Calculated properties

* SnSi4C5 (space group P3m1): DFT (PBE) calculated maximum bandgap in the neighbourhood of the Fermi energy 0.977 eV, calculated ε(lowest unoccupied) − ε(highest occupied) 0.977 eV
* Rb4Se4Ti (space group No. 215), neutral Rb self-interstitial, 36-atom supercell: DFT (PBE) calculated maximum bandgap in the neighbourhood of the Fermi energy 2.260 eV, calculated ε(lowest unoccupied) − ε(highest occupied) 0.000 eV